{"formula": "clean Si(100) surface with the p(2×2) buckled-dimer reconstruction", "case": "one impact of a neutral 25 eV Ar atom, incidence at 75° to the normal, projectile path 0.90 Å from Si at the surface top and 1.96 Å from Si 0.7 Å under the surface top, 0 K slab, depths from the highest atom of the host, negative above it", "xc": "r2SCAN molecular dynamics", "remark": "one trajectory, not a mean", "gain in potential energy (at 36.9 fs) [eV]": 0.22, "gain in potential energy (at 42.9 fs) [eV]": 0.15, "gain in potential energy (at 66.8 fs) [eV]": 0.61, "gain in potential energy (at 86.7 fs) [eV]": 4.54, "gain in potential energy (at 92.1 fs) [eV]": 3.59, "gain in potential energy (at 125.5 fs) [eV]": 1.85}
{"formula": "a-HfO2 with each replaced O exchanged for 2 Br, 2.5 per nm², starting from the bare surface", "case": "recoil ejection of Hf from the surface, out-of-plane outward kick to Hf, recoil energy 12.24 eV, surface bonds 3 Hf-O and 4 Hf-Br, 1.62 Å below the highest atom, 1.19 nm² cell, T 0 K, one MD run", "xc": "r2SCAN molecular dynamics", "remark": "may be off, as the trajectory didn't conserve energy well; a learned potential made the glass", "gain in potential energy (at 15.48 fs) [eV]": 1.95, "gain in potential energy (at 32.93 fs) [eV]": 5.07, "gain in potential energy (at 53.93 fs) [eV]": 6.86, "gain in potential energy (at 86.93 fs) [eV]": 7.97, "gain in potential energy (at 143.93 fs) [eV]": 7.64, "gain in potential energy (at 275.92 fs) [eV]": 8.74}